a-SiOC (9 at.% C, H-free, Si42C10O64 supercell), one CO molecule, saddle point at a single cell's diffusion bottleneck, in an Si9O9 ring, centered 2.43 Å from the closest atom of the guest-free glass, closest contact d(C–O) = 2.55 Å / r²SCAN+rVV10 (remark: the glass is a bond-switching model; for the intact gas, which may also react with the glass) / harmonic wavenumber of the guest with the glass held still (highest mode) 2160 cm-1 / harmonic wavenumber of the guest with the glass held still (2nd highest mode) 240 cm-1 / harmonic wavenumber of the guest with the glass held still (3rd highest mode) 210 cm-1 / harmonic wavenumber of the guest with the glass held still (4th highest mode) 170 cm-1 / harmonic wavenumber of the guest with the glass held still (5th highest mode) 140 cm-1
organosilicate glass (SiCOH) with 25% of its bridges as Si-CH2-Si (Si32C16O48H32 model), one H2 molecule, bottleneck of one cell, centre to nearest atom in the undisturbed glass: 1.87 Å, closest contact: H–H 1.93 Å, transition state / r²SCAN+rVV10 (remark: the glass is a bond-switching model) / harmonic wavenumber of the guest with the glass held still (highest mode) 4400 cm-1 / harmonic wavenumber of the guest with the glass held still (2nd highest mode) 510 cm-1 / harmonic wavenumber of the guest with the glass held still (3rd highest mode) 250 cm-1 / harmonic wavenumber of the guest with the glass held still (4th highest mode) 220 cm-1 / harmonic wavenumber of the guest with the glass held still (5th highest mode) 140 cm-1
glassy Si4O5N2, one NO molecule, at rest in the lowest-energy site of one cell, centered 2.6 Å from the nearest atom of the pristine glass, shortest contact N–O 2.75 Å / r²SCAN+rVV10 (remark: a learned potential made the glass; the search can miss sites where the gas takes an electron or reacts) / harmonic wavenumber of the guest with the glass held still (highest mode) 1990 cm-1 / harmonic wavenumber of the guest with the glass held still (2nd highest mode) 240 cm-1 / harmonic wavenumber of the guest with the glass held still (3rd highest mode) 190 cm-1 / harmonic wavenumber of the guest with the glass held still (4th highest mode) 170 cm-1 / harmonic wavenumber of the guest with the glass held still (5th highest mode) 90 cm-1 / harmonic wavenumber of the guest with the glass held still (6th highest mode) 70 cm-1
glassy Al2SiO5, one H2O molecule, at rest in the lowest-energy site of one cell, centered 2.23 Å from the nearest atom of the pristine glass, shortest contact H–O 1.61 Å / r²SCAN+rVV10 (remark: a learned potential made the glass; bonds of the glass change; for the intact gas, which may also react with the glass) / harmonic wavenumber of the guest with the glass held still (highest mode) 3700 cm-1 / harmonic wavenumber of the guest with the glass held still (2nd highest mode) 2950 cm-1 / harmonic wavenumber of the guest with the glass held still (3rd highest mode) 1640 cm-1 / harmonic wavenumber of the guest with the glass held still (4th highest mode) 870 cm-1 / harmonic wavenumber of the guest with the glass held still (5th highest mode) 790 cm-1 / harmonic wavenumber of the guest with the glass held still (6th highest mode) 470 cm-1
organosilicate glass (SiCOH) with CH3/Si = 2/3 (Si27C18O45H54 model), one Ne atom, transition-state structure in one cell's limiting constriction, whose centre lies 2.07 Å from the nearest atom of the undistorted network, shortest contact 2.48 Å from guest Ne to host H / r²SCAN+rVV10 (remark: the glass is a bond-switching model) / harmonic wavenumber of the guest with the glass held still (highest mode) 150 cm-1 / harmonic wavenumber of the guest with the glass held still (2nd highest mode) 30 cm-1
a-SiO2 with a low mass density, one Ar atom, at rest in the lowest-energy site of one cell, centered 3.37 Å from the nearest atom of the pristine glass, shortest contact Ar–O 3.38 Å / r²SCAN+rVV10 (remark: the glass is a bond-switching model) / harmonic wavenumber of the guest with the glass held still (highest mode) 50 cm-1 / harmonic wavenumber of the guest with the glass held still (2nd highest mode) 30 cm-1
borophosphosilicate glass with a 3:2:14 molar ratio of boron to phosphorus to silicon (model composition Si28B6P4O75), one H2O molecule, saddle-point configuration, bottleneck ring of one model cell (6 Si, 1 B, 1 P, 8 O), center-to-nearest-atom distance 2.13 Å in the undisturbed glass, minimum contact distance 1.77 Å (H···O) / r²SCAN+rVV10 (remark: the glass is a bond-switching model; a lower path may be missing) / harmonic wavenumber of the guest with the glass held still (highest mode) 3710 cm-1 / harmonic wavenumber of the guest with the glass held still (2nd highest mode) 3540 cm-1 / harmonic wavenumber of the guest with the glass held still (3rd highest mode) 1620 cm-1 / harmonic wavenumber of the guest with the glass held still (4th highest mode) 790 cm-1 / harmonic wavenumber of the guest with the glass held still (5th highest mode) 620 cm-1 / harmonic wavenumber of the guest with the glass held still (6th highest mode) 390 cm-1
glassy HfSiO4, one H2O molecule, transition state, bottleneck of one cell, ring atoms: 2 Hf, 5 Si and 7 O, center to nearest atom of unperturbed glass: 1.82 Å, shortest contact: 1.77 Å for H–O / r²SCAN+rVV10 (remark: a learned potential made the glass; for the intact gas, which may also react with the glass) / harmonic wavenumber of the guest with the glass held still (highest mode) 3790 cm-1 / harmonic wavenumber of the guest with the glass held still (2nd highest mode) 3570 cm-1 / harmonic wavenumber of the guest with the glass held still (3rd highest mode) 1620 cm-1 / harmonic wavenumber of the guest with the glass held still (4th highest mode) 590 cm-1 / harmonic wavenumber of the guest with the glass held still (5th highest mode) 480 cm-1 / harmonic wavenumber of the guest with the glass held still (6th highest mode) 430 cm-1